DFT (r2SCAN) gives the (001) surface of FePt2Ni6 (C2/m) (7.2 Å film) a calculated energy band gap of 0.0 eV.